Q: What does hybrid DFT (HSE06) give for a Ga vacancy defect in beta-Ga2O3 in No. 12 (on the Ga site with 4 O neighbours at a mean 1.84 Å, net spin 2 μB at charge +1 and 1 μB at charge 0) (remark: the same atoms are lower as another defect; one charge is never the lowest (negative U); such energies were too low in their lab check)?
A: The Eem^vert (e⁻ capture, initial q = +1) is 1.14 eV and the vertical excitation energy from the defect level to the CBM, initial charge state 0 is 3.82 eV.

Q: What does DD-r2SCAN give for an In vacancy defect in InP (indium phosphide) (net spin 2 μB at charge -1 and 1 μB at charge -2) (remark: the same atoms are lower as another defect; the spin is unsure; such values missed their lab check)?
A: The Eem^vert (e⁻ capture, initial q = -1) is 0.38 eV and the E_opt (vertical), hole photoionization to the valence band from charge -1 is 1.10 eV.